First-principles data

According to HISS, Ti2ZnGa3 in Cmmm has a volume of 15.1 Å³ per atom.
According to DFT-PBEsol, VRh₂ in I4/mmm, No. 139 has a volume of 13.3 Å³ per atom.
According to HSE03, Ba2Au2Zn in C2/m (+1.6% biaxial strain in the (001) plane) has a volume of 31.7 Å³ per atom.
At the r²SCAN+rVV10 level, Ta5VCoSb in Pmm2 shows a volume of 16.7 Å³ per atom.